r2SCAN run on LuLaO2Br2 (Pmma) finished: electronic part of the relative permittivity at the r²SCAN level = 3.96
r2SCAN run on magnesium indium selenide (I-4) finished: electronic part of the relative permittivity at the r²SCAN level = 5.98